Simulation summary

monoclinic Hf3AuGa3 (#12) by DFT (r2SCAN) → formation energy per atom -0.56 eV/atom
orthorhombic W4Re3MoSn4 (#38) by hybrid DFT (HSE06) (remark: doubtful: it includes the strain energy of another functional's geometry) → formation energy per atom 0.08 eV/atom
rhombohedral ZrV3C4 (#166) by PET-MAD-S 1.6 (machine-learned potential) → formation energy per atom -0.64 eV/atom
monoclinic TiSnTaS6 (#8) by r2SCAN+rVV10+SOC → formation energy per atom -1.12 eV/atom
tetragonal Cs2GeF2Br4 (#139) by PET-MAD-S 1.6 (machine-learned potential) → formation energy per atom -1.90 eV/atom
cubic K3CrH6 (#225) by DFT (r2SCAN) → formation energy per atom -0.30 eV/atom
VSCl (C2/m) by rVV10 → formation energy per atom -1.23 eV/atom
SrTaIr (P4/nmm) by DFT (PBEsol) → formation energy per atom -0.32 eV/atom
V4AuC3 (P63/mmc) by hybrid DFT (HSE06) → formation energy per atom -0.55 eV/atom
monoclinic Sr3Pd2Sn3 (#12) by PET-MAD-S 1.6 (machine-learned potential) → formation energy per atom -0.76 eV/atom
monoclinic Sr4Ni4Sn7Si (#8) by DFT (r2SCAN) → formation energy per atom -0.51 eV/atom
TiVGe (Pnma) by MACE-MPA-0 (machine-learned potential) → formation energy per atom -0.55 eV/atom
Zr3AlC (Cmcm) by DFT (r2SCAN) → formation energy per atom -0.71 eV/atom
trigonal MgZn2N2 (#164) by PET-OMat-S (machine-learned potential) → formation energy per atom -0.22 eV/atom
trigonal La2Pt3PdSn2 (#156) by r2SCAN+SOC (remark: doubtful: it includes the strain energy of another functional's geometry) → formation energy per atom -0.96 eV/atom
rhombohedral Ga2S2Te (#166), 2D form, 1 layer by r2SCAN-L (remark: doubtful: it includes the strain energy of another functional's geometry) → formation energy per atom -0.43 eV/atom
Co3IrPt4Si4 (I-42m) by SevenNet-l3i5 (machine-learned potential) → formation energy per atom -0.58 eV/atom
cubic Be3CuS4 (#215) by MACE-MPA-0 (machine-learned potential) → formation energy per atom -0.78 eV/atom
hexagonal ZrCoZn (#189) by MACE-MPA-0 (machine-learned potential) → formation energy per atom -0.33 eV/atom
chalcopyrite CuBSe2 by hybrid DFT (HSE06) → formation energy per atom -0.25 eV/atom
rhombohedral Mo3N2 (#167) by DFT (PBEsol) → formation energy per atom -0.45 eV/atom
hexagonal TiCuGa (#189) by DFT (PBEsol) → formation energy per atom -0.32 eV/atom
monoclinic InSb5Te9 (#8) by MACE-MPA-0 (machine-learned potential) (remark: doubtful: it includes the strain energy of another functional's geometry) → formation energy per atom -0.17 eV/atom
monoclinic BeCdZn2S4 (#8) by MS1 (remark: doubtful: it includes the strain energy of another functional's geometry) → formation energy per atom -0.78 eV/atom